Calculated properties

MnSn₂F₆ (P3̄m1, no. 164); r2SCAN+U+rVV10; average volume per atom: 15.1 Å3/atom
Rb₂PdC₂ (P3̄m1, no. 164), (101̄0) surface, outermost layer Rb, subsurface PdC₂, from the bulk band edges; HSE06 hybrid DFT; ionization potential (IP): 2.64 eV
K₆Si₂O₇ (P2₁/c, no. 14), O vacancy, 4e (0.43, 0.66, 0.63), under optimal growth conditions for forming this defect; r2SCAN with HSE06 band edges (remark: further charges may be stable); E_f(q = +2, E_F = E_VBM): -4.79 eV; E_f(q = +1, E_F = E_VBM): -1.65 eV; E_f(q = 0, E_F = E_VBM): 1.10 eV
TiSnO₄ (Cm, no. 8), Sn vacancy, 2a position with (x, y, z) = (0.68, 0, 0.65); r2SCAN with HSE06 band edges; unpaired electron count at charge +1: 1; unpaired electron count at charge 0: 2; unpaired electron count at charge -1: 1; unpaired electron count at charge -2: 0.00; unpaired electron count at charge -4: 0.00
La4Ti3O12 (R-3), (01-12) surface, ending in O over Ti, from the bulk band edges; HSE06 hybrid DFT; ionization potential (IP): 6.92 eV
FeRh₄Si₂ (R3̄m, no. 166), (101̄1) surface, outermost layer Rh, subsurface Si, Rh and Fe; r2SCAN meta-GGA; work function φ: 4.40 eV
MoP (P-6m2), (0001) surface, ending in half a plane of P over Mo; r2SCAN meta-GGA; work function φ: 5.44 eV
LaAgW2O8 (C2/m), (010) surface, ending in La over 2 O and W, from the bulk band edges; HSE06 hybrid DFT; electron affinity: 1.27 eV
A-site-ordered perovskite SrCu₃Ru₄O₁₂, (110) surface, outermost layer 2 O, subsurface O and, on the other side, outermost layer 2 O, subsurface Cu₂Ru₂O₂; r2SCAN meta-GGA; averaged surface energy E_surf: 1.48 J/m2; mean tensile surface stress averaged over in-plane directions: 1.1 N/m
Gd₀.₃₇₅Y₀.₆₂₅VO₃ (Pnma, no. 62), configurationally random alloy; r2SCAN+U; formation energy: -3.27 eV per atom
SrCaF4 (R-3m), Li on Sr's site; r2SCAN with HSE06 band edges (remark: further charges may be stable); (1−/0) thermodynamic transition level above the valence band edge: 3.01 eV; (1−/0) thermodynamic transition level below the conduction band edge: 6.03 eV
beta-SnB₄O₇, Ge-on-B substitution, 4b (0.12 0.67 0.45), allowed μ_i giving the lowest defect E_form; r2SCAN with HSE06 band edges (remark: further charges may be stable); E_f(q = +1, E_F = E_VBM): 0.20 eV; E_f(q = 0, E_F = E_VBM): 3.76 eV; E_f(q = -1, E_F = E_VBM): 6.34 eV; E_f(q = -2, E_F = E_VBM): 10.71 eV; E_f(q = -3, E_F = E_VBM): 14.89 eV
GaP (F-43m), Sb migration by the interstitial mechanism, zinc-blende, charge -1; HSE06 hybrid DFT; three-dimensional migration energy: 1.88 eV
VZn₃ (P4/mmm, no. 123), (111) surface, outermost layer VZn₃, subsurface VZn₃; r2SCAN meta-GGA; work function φ: 4.32 eV
Y2BiO5 (P21/c), (102) surface, ending in 6 O (out of 10 O) over YBi and, on the other side, ending in 4 O (out of 10 O) over YBi; r2SCAN meta-GGA; mean tensile surface stress averaged over in-plane directions: 2.0 N/m
Lu2MnS4 (Fd-3m), neutral S vacancy, S-rich; r2SCAN meta-GGA; defect formation energy (no ionic relaxation): 5.14 eV; ΔM_tot: 0.0 μB
Y2Ni2In (P4/mbm), (100) surface, ending in Y over Ni; r2SCAN meta-GGA; surface energy γ: 1.43 J/m2
beta-Si₃N₄, pair made of a B-on-Si substitution and a C-on-Si substitution; HSE06 hybrid DFT (remark: some electrons of B_Si–C_Si(-4) may be the host's own; B_Si–C_Si(-4) may not be converged; C_Si(-4) can rearrange into a lower defect; some electrons of C_Si(-4) may be the host's own; C_Si(-4) may not be converged); E_b (positive if bound) for Fermi energy at the conduction band edge: -1.08 eV
InSbS₃ (Pnma, no. 62), (102) surface, outermost layer S, subsurface InSbS; r2SCAN+rVV10; E − E_VBM of occupied surface states: 0.11 eV; surface LUMO depth below the bulk conduction band minimum: 0.15 eV; mean tensile surface stress (τ_11 + τ_22)/2: 0.2 N/m
Mg(OH)Cl (P6₃mc, no. 186); r2SCAN+rVV10; E_hull: 26 meV per atom; cohesive energy (E_coh): 4.14 eV per atom; ρ: 2.54 g cm⁻³
Lu₂Ru₁.₂₅Sn₀.₇₅O₇ (Fd3̄m, no. 227), configurationally random alloy; r2SCAN meta-GGA; average volume per atom: 11.9 Å3/atom
ordered Sr₀.₅Ca₀.₅MnO₃ (Pmc2₁, no. 26), (010) surface, outermost layer 2 O, subsurface O, from the bulk band edges; r2SCAN+U; ionization potential (IP): 6.58 eV
rock-salt SrO (Fm-3m), interstitial Li, in the growth that favours it most; r2SCAN with HSE06 band edges; formation energy with the Fermi level at midgap: 0.34 eV
BaTaF₇ (Pa3̄, no. 205), Mo-on-Ta substitution, under the most favorable growth conditions for the defect; r2SCAN with HSE06 band edges (remark: Its formation energy is below zero at every Fermi level, so either the crystal takes up this defect in bulk, or a competing phase that would limit it isn't listed); formation energy with the Fermi level at midgap: -0.18 eV